Simulation summary

compound; space group; method; remark; formation energy [eV per atom]
InGaSe2; R3m; r²SCAN+rVV10; -; -0.6
Li3VF7; R3m, rhombohedral; PBE+U; -; -3.1
Ag8S; Immm, orthorhombic; AM05; doubtful: it includes the strain energy of another functional's geometry; 0.2
Ge11Sn; P3m1; DFT-r2SCAN; doubtful: it includes the strain energy of another functional's geometry; 0.1
MoReS2Te2; P-6m2, hexagonal; PBE+D3(BJ); -; -0.3
TaW2MoSe8; P3m1, trigonal; DFT-PBE; doubtful: it includes the strain energy of another functional's geometry; -0.6
ordered InAs0.5Sb0.5; P-4m2, tetragonal; PBE+D3; -; -0.2
HfTiN2; R3m; DFT-PBE; doubtful: it includes the strain energy of another functional's geometry; -1.4